TiTaN2 (I4_1/amd), Mo interstitial migration, atomically ordered alloy by RPBE on r²SCAN geometries (remark: not checked against measurements) -> migration energy along [100] 1.03 eV, 3D migration barrier 1.20 eV, solution energy at the highest saddle point, relative to bulk Mo 9.18 eV
NiAl (Pm-3m), vacancy-mediated migration of Au, substitutional on the Ni site, paired with V_Ni by PBEsol on r²SCAN geometries (remark: not checked against measurements; an upper bound; activation energies built on it missed their lab check) -> 3D migration barrier 2.63 eV, highest transition-state energy among the impurity hops, referenced to the ground-state impurity–vacancy complex 2.19 eV
diffusion of the Al interstitial or interstitialcy along the Σ5 (210)[001] symmetric tilt grain boundary in diamond-cubic Si, charge state q = +1 by DFT-HSE06 (remark: not checked against measurements; no finite-size charge correction) -> migration barrier along [001] 0.61 eV, migration barrier along [1-20] 1.55 eV
HfO2 (Pca21), Mn migration by the interstitial mechanism, path: the lowest for long-range travel along one line, charge 0 by DFT-HSE06 (remark: a change of spin could lower the barrier; not checked against measurements) -> E_mig 2.29 eV
Al adatom on Al-terminated D023 Al3Zr(103), bulk-terminated, minimum-surface-energy termination by DFT-PBEsol (remark: the same calculation in r2SCAN missed its lab check on pure metals' adatoms; this ideal face wouldn't be stable in equilibrium) -> migration barrier along [010] 0.66 eV, migration energy in the [010] direction referenced to the lowest metastable state on the path 0.53 eV, migration barrier perpendicular to [010] 1.05 eV
monoclinic ZrO2 (P2_1/c), migration of the Sn(Zr)–Vac(Zr) pair, path: the lowest for long-range travel along one line, charge -4 by DFT-PBEsol (remark: not checked against measurements) -> E_mig 2.19 eV
NbN (P-6m2), vacancy-mediated migration of Al, substitutional on the N site, paired with V_N by RPBE on r²SCAN geometries (remark: not checked against measurements; an upper bound; activation energies built on it missed their lab check) -> migration barrier within the (001) plane 3.02 eV, upper bound on the migration barrier for three-dimensional diffusion 4.83 eV, highest transition-state energy among the impurity hops, referenced to the ground-state impurity–vacancy complex 0.80 eV
θ-Al2O3 (C2/m), Mg migration by the interstitial mechanism, path: the lowest for long-range travel along one line, charge +2 by DFT-PBEsol (remark: not checked against measurements) -> E_mig 0.44 eV
Mo, migration of the Ni(Mo)–Vac(Mo) pair, path: the lowest for long-range travel by RPBE -> E_mig 1.13 eV
NiSi (Pnma), vacancy-mediated migration of Mo, Ni-substitutional, in a pair with V_Ni, axes chosen so that c > a > b by DFT-r2SCAN (remark: not checked against measurements; activation energies built on it missed their lab check) -> migration energy along [010] 2.03 eV, upper bound on the migration barrier for three-dimensional diffusion 2.64 eV, highest transition-state energy among the impurity hops, referenced to the ground-state impurity–vacancy complex 2.03 eV
4H-SiC (P63mc), La migration by the interstitial mechanism, path: the lowest for long-range travel within one plane, charge +3 by DFT-HSE06 (remark: not checked against measurements) -> E_mig 2.79 eV, activation volume for migration (positive when the barrier increases with pressure) -2.2 Å3, ∂E_m/∂ε_biax in the (001) plane, tensile strain positive 23 meV/%, minimum strain derivative of the migration barrier over orientations, uniaxial stress along [100] (tensile strain positive) -91 meV/%, maximum strain derivative of the migration barrier over orientations, uniaxial stress along [100] (tensile strain positive) 209 meV/%
diffusion of the interstitial O along the Σ3 (111)[1-10] symmetric tilt grain boundary in CsCl-type IrAl by DFT-PBEsol (remark: not checked against measurements) -> migration barrier along [1-10] 0.60 eV, migration barrier along [11-2] 0.60 eV, excess migration barrier over bulk for the easiest direction 0.31 eV, migration barrier in the easiest direction minus the bulk's, plus the segregation energy -2.03 eV
Ni5Al3 (Cmmm), Ni vacancy defect, with b the longer of the a and b axes by DFT-r2SCAN (remark: this method missed its lab check on diffusion in compounds) -> migration energy E_m (∥ c) 1.94 eV, E_a of diffusion along [001], formation energy included, stoichiometric material at 300 °C 3.01 eV
diffusion of the N vacancy along the (11-21) twin boundary in WC-type TaN by DFT-PBEsol (remark: not checked against measurements) -> migration barrier along [1-100] 3.03 eV, migration barrier along [11-2-6] 3.70 eV, excess migration barrier over bulk for the easiest direction -0.87 eV, migration barrier in the easiest direction minus the bulk's, plus the segregation energy -2.40 eV
bixbyite In2O3 (Ia-3), Cl migration by the vacancy mechanism, path: the lowest for long-range travel, on O's site, paired with a vacancy of O, charge +3 by DFT-PBEsol (remark: not checked against measurements) -> E_mig 1.92 eV
Si-site vacancy at the Ir/Si-terminated surface of the MnP-type IrSi(010) slab, unreconstructed surface by RPBE (remark: the same calculation in r2SCAN missed its lab check on pure metals' adatoms; the perfect crystal would probably distort at 0 K; a lower path may exist; this ideal face wouldn't be stable in equilibrium; the crystal distorts easily, so it may depend on the cell) -> migration barrier along [100] 1.20 eV, migration barrier perpendicular to [100] 1.26 eV
TaSi2 (P6_222), Ge interstitial migration by RPBE on r²SCAN geometries (remark: not checked against measurements) -> migration energy along [001] 0.81 eV, 3D migration barrier 1.20 eV, solution energy at the highest saddle point, relative to bulk Ge 5.40 eV, relative energy of the true interstitial configuration, referenced to the most stable configuration with the atom on a host site 0.47 eV, diffusion barrier between interstitial sites, excluding paths that rest on a host atom's site 1.50 eV
MgO (Fm-3m), Na migration by the interstitial mechanism, path: the lowest for long-range travel, charge +1 by DFT-HSE06 (remark: not checked against measurements) -> E_mig 0.31 eV
Au, O interstitial migration, path: the lowest for long-range travel by DFT-r2SCAN -> E_mig 0.56 eV
diffusion of the pair of substitutional Al and a vacancy on Ti sites along the Σ3 (112)[1-10] symmetric tilt grain boundary in rock-salt TiN by DFT-PBEsol (remark: not checked against measurements) -> migration barrier along [1-10] 2.50 eV, migration barrier along [11-1] 4.61 eV, excess migration barrier over bulk for the easiest direction -1.44 eV, migration barrier in the easiest direction minus the bulk's, plus the segregation energy -2.10 eV
CuAl2 (I4/mcm), vacancy-mediated migration of Ti, substitutional on the Al site, paired with V_Al by DFT-r2SCAN (remark: not checked against measurements; activation energies built on it missed their lab check) -> migration barrier within the (110) plane 1.45 eV, upper bound on the migration barrier for three-dimensional diffusion 2.64 eV, highest transition-state energy among the impurity hops, referenced to the ground-state impurity–vacancy complex 1.45 eV
IrO2 (P42/mnm), Ru migration by the vacancy mechanism, on Ir's site, paired with a vacancy of Ir by RPBE on r²SCAN geometries (remark: not checked against measurements; a lower path may be missing; activation energies built on it missed their lab check) -> 3D migration barrier 3.92 eV, highest transition-state energy among the impurity hops, referenced to the ground-state impurity–vacancy complex 3.61 eV
Al3Sc (Pm-3m), vacancy-mediated migration of In, substitutional on the Al site, paired with V_Al by optB86b-vdW on r²SCAN geometries (remark: not checked against measurements; activation energies built on it missed their lab check) -> 3D migration barrier 0.99 eV, highest transition-state energy among the impurity hops, referenced to the ground-state impurity–vacancy complex 0.79 eV
HfSi (Pnma), V_Hf–V_Si complex by RPBE (remark: the same calculation in r2SCAN missed its lab check on diffusion in compounds; a lower path may exist) -> a-axis diffusion barrier 2.07 eV, E_a for diffusion ∥ a, including the formation energy, stoichiometric material at 300 °C 5.51 eV, migration energy E_m (∥ c) 2.07 eV, E_a of diffusion along [001], formation energy included, stoichiometric material at 300 °C 5.51 eV
the Si adatom on Pd/Si-terminated Fe2P-type Pd2Si(10-10), ideal cut, lowest-energy termination by RPBE (remark: the same calculation in r2SCAN missed its lab check on pure metals' adatoms; the crystal distorts easily, so it may depend on the cell) -> migration barrier along [001] 0.60 eV, activation energy Q for [001] diffusion, formation plus migration, at exact stoichiometry and 300 °C 1.29 eV, migration energy in the [001] direction referenced to the lowest metastable state on the path 0.43 eV, migration barrier perpendicular to [001] 0.81 eV, Q_⊥ (E_f + E_m) for diffusion perpendicular to [001], stoichiometric crystal at 300 °C 1.50 eV
Ti adatom on TiSi(110) (FeB-type, Si/Ti-terminated), unreconstructed surface by RPBE (remark: the same calculation in r2SCAN missed its lab check on pure metals' adatoms; a lower path may exist; uses lower magnetic states in which it wasn't relaxed; another, rearranged cut of this plane is lower; this ideal face wouldn't be stable in equilibrium) -> migration barrier perpendicular to [001] 2.31 eV, Q_⊥ (E_f + E_m) for diffusion perpendicular to [001], stoichiometric crystal at 300 °C 3.22 eV
Ti2AlC (P6_3/mmc), vacancy-mediated migration of Cu, substitutional on the Al site, paired with V_Al by HSE06 on r²SCAN geometries (remark: not checked against measurements; a hybrid on so coarse a k-mesh is unreliable in a metal; activation energies built on it missed their lab check) -> migration barrier within the (001) plane 0.99 eV
ZrN (Fm-3m), Si migration by the interstitial mechanism by RPBE on r²SCAN geometries (remark: not checked against measurements; a lower path may be missing) -> 3D migration barrier 2.74 eV, solution energy at the highest saddle point, relative to bulk Si 9.48 eV, diffusion barrier between interstitial sites, excluding paths that rest on a host atom's site 1.25 eV
WC (P-6m2), vacancy-mediated migration of Cu, substitutional on the C site, paired with V_C by DFT-r2SCAN (remark: not checked against measurements; activation energies built on it missed their lab check) -> migration barrier within the (001) plane 2.83 eV, upper bound on the migration barrier for three-dimensional diffusion 5.18 eV, highest transition-state energy among the impurity hops, referenced to the ground-state impurity–vacancy complex 0.56 eV
Al4Ca (I4/mmm), interstitial Ca by DFT-PBEsol (remark: the same calculation in r2SCAN missed its lab check on diffusion in compounds; a lower path may exist) -> migration barrier in the basal plane 1.16 eV, Q⊥c (formation plus migration), stoichiometric crystal at 300 °C 4.80 eV, migration energy E_m (∥ c) 1.16 eV, E_a of diffusion along [001], formation energy included, stoichiometric material at 300 °C 4.80 eV
Nb, migration of the Ag(Nb)–Vac(Nb) pair, path: the lowest for long-range travel by DFT-PBEsol -> E_mig 0.66 eV
Rh (Fm-3m), vacancy-mediated migration of Li, substitutional on the Rh site, paired with V_Rh by optB86b-vdW on r²SCAN geometries (remark: not checked against measurements) -> 3D migration barrier 1.62 eV, highest transition-state energy among the impurity hops, referenced to the ground-state impurity–vacancy complex 0.52 eV, vacancy–solute binding energy, positive for attraction 0.02 eV